Bi2OSI2 (P-4m2) | MACE-MPA-0+D3(BJ) (machine-learned potential) (remark: without LO-TO splitting) | ω_max(Γ) 325 cm⁻¹
AuPt (Pm-3m) | r2SCAN meta-GGA | density 19.79 g/cm3 | average nearest-neighbor distance 2.775 Å | unit-cell parameter a 3.204 Å | shortest Au–X distance (X any atom) 2.775 Å
VCa2K3O6 (Fddd) | PBE+U | magnetization M 0.00 Bohr magnetons per atom
BiAgBa (P63/mmc), at p = 1 GPa | PET-OMat-S (machine-learned potential) (remark: without LO-TO splitting) | ω_max(Γ) 120 cm⁻¹